DFT results

CuAl4(001) (No. 87), 7.9 Å thin film by DFT-PBE -> electronic density of states near the Fermi level (within about 0.2 eV) 0.307 states/eV per atom
Pt3In5Ga(100) (No. 119), 4.5 Å thin film by DFT-PBE -> average nearest-neighbor distance 2.690 Å, distance between the top and bottom atomic planes of the slab 2.741 Å, min. internuclear distance 2.505 Å
In2Ga2As2SbP (No. 6) by PBEsol0 -> calculated VBM–CBM gap 0.43 eV
ScHfZr3AlN2 (P3m1) by DFT-PBEsol -> electronic density of states near the Fermi level (within about 0.4 eV) 0.670 states/eV per atom, ΔE_mix vs. P-6m2 ScHf4AlN2 and P-6m2 ScZr4AlN2 2.135 meV atom⁻¹
SnPbAl4O8 (Pm) by DFT-PBEsol -> density 4.717 g cm⁻³, average nearest-neighbor distance 1.828 Å, lattice parameter a 5.072 Å, lattice parameter b 8.405 Å, unit cell dimension c 5.239 Å, β (conventional cell) 117.7 degrees
YInN2 (P4/mmm), neutral Y interstitial, 32-atom cell by rev-vdW-DF2 -> electronic density of states near the Fermi level (within about 0.4 eV) 0.136 states/eV per atom
Pd12ZrGe2Si3 (P-6) by DFT-r2SCAN -> heat of formation -0.63 eV/atom
D022 NbGa3(100), 7.5 Å thin film by DFT-PBE -> work function 4.20 eV
MgCdZn4O6 (No. 8), neutral cadmium on the zinc site (site 2 of 4), 36-atom supercell by DFT-PBE -> average outward breathing displacement of the defect's nearest neighbours 0.177 Å, largest displacement magnitude among host-lattice atoms 0.185 Å
Ag3Cu4Al3 (P3m1), Pt substituting for Cu (site 3 of 4), 25% Pt by DFT-r2SCAN -> lattice parameter a 2.815 Å, unit cell dimension c 21.44 Å, mean dopant–neighbour distance over the 12 closest atoms 2.793 Å, atomic volume change ΔΩ/Ω_0 2.130 %
MgHg3Zn4S8 (No. 160) by DFT-PBEsol -> electron effective mass m* 0.10 m_e
TiS2 (titanium disulfide) (No. 194), two-dimensional structure, thickness of 3 layers by PBE+D3(BJ) -> average nearest-neighbor distance 2.432 Å, thickness t measured between outermost atomic centres 14.86 Å, average interlayer spacing 5.917 Å
ZnGeN2 (zinc germanium nitride) (No. 156), (11-20) facet, 9.5 Å thin film by SevenNet-l3i5 (machine-learned potential) -> surface energy γ 1.01 J m-2
HfTaTe4 (No. 10) by r2SCAN+D3(BJ) -> electronic density of states near the Fermi level (within about 0.4 eV) 0.469 states/eV per atom
Na3As-type Rb3As (P63/mmc), (0001) surface, 5.4 Å film by WC -> valence band maximum below the vacuum level 0.88 eV
TiNbAl6 (No. 12), neutral aluminum vacancy defect (next to 8 Al, 2 Nb and 2 Ti), 24 atoms per supercell, pure elements as reference by SCAN (remark: doubtful: it includes the strain energy of another functional's geometry) -> defect formation enthalpy ΔH_f 2.62 eV